First-principles data

Within GGA-PBEsol, HfO2 (polar orthorhombic, No. 29) doped with La and W on 12.5% and 6.25% of the cation sites respectively (stress-free, one quasi-random Hf26La4W2O64 cell, single domain, axis 1 the long one and 3 along the polarization as counted from fluorite) (remark: not checked against measurements) is found to have an elastic constant C11 of 278 GPa, an elastic constant C22 of 331 GPa, an elastic constant C33 of 336 GPa, an elastic constant C23 of 126 GPa, an elastic constant C13 of 95 GPa and an elastic constant C12 of 119 GPa.
Within GGA-PBEsol, polar orthorhombic (Pca21) HfO2 with Mn on 6.25% of the cation sites and compensating vacancies on 3.12% of the O sites (stress-free, one quasi-random Hf30Mn2O62 cell, single domain, axis 1 the long one and 3 along the polarization as counted from fluorite) (remark: not checked against measurements) is found to have an elastic constant C11 of 351 GPa, an elastic constant C22 of 361 GPa, an elastic constant C33 of 368 GPa, an elastic constant C23 of 124 GPa, an elastic constant C13 of 111 GPa and an elastic constant C12 of 137 GPa.
Within HSE, wurtzite AlN co-doped with Ca (12.5% of cation sites) and Ge (12.5% of cation sites) (stress-free, one quasi-random Al36Ca6Ge6N48 cell, single domain) (remark: not checked against measurements) is found to have an elastic constant C11 of 326 GPa, an elastic constant C12 of 132 GPa, an elastic constant C13 of 105 GPa, an elastic constant C33 of 312 GPa and an elastic constant C44 of 97 GPa.
Within GGA-PBEsol, wurtzite AlN co-doped with Ca (8.33% of cation sites) and Ti (8.33% of cation sites) ((0001) film at +2% biaxial strain, one quasi-random Al40Ca4Ti4N48 cell, single domain) (remark: not checked against measurements) is found to have an elastic constant C11 of 292 GPa, an elastic constant C12 of 117 GPa, an elastic constant C13 of 113 GPa, an elastic constant C33 of 221 GPa and an elastic constant C44 of 104 GPa.